Simulation summary

Within r2SCAN+rVV10, the band of the wag of CH2 bonded to C and N (mixed with the umbrella of CH3 bonded to C; 2 modes per cell) at the reacting site before the step (O)2Hf(NEtMe)2* + H2O → (O)2Hf(NEtMe)(OH)* + HNEtMe (earlier: Hf(NEtMe)4 binds at O-H and loses NEtMe as HNEtMe, then the grafted group loses NEtMe as HNEtMe to another O-H) on a-SiO₂ surface at a coverage of 4.1 OH/nm² (computational cell 1.5 nm² in area) (remark: such values missed their lab check in r2SCAN+rVV10; one small patch, and a learned potential made the glass) is found to have a harmonic wavenumber (intensity-weighted mean) of 1369 cm-1.